Calculated properties

a free-standing (101) slab of tetragonal (P42/nmc) HfO2 with 6 cation layers (orientation referred to a 3.6 Å × 3.6 Å × 5.2 Å cell, uncovered faces, each 45 Å² cell containing 2 In in place of central-layer Hf plus 1 O vacancy) was studied in r2SCAN+rVV10 (remark: not checked against measurements; the doped film is only metastable), where its shortest distance from In to O vacancy equals 4.10 Å.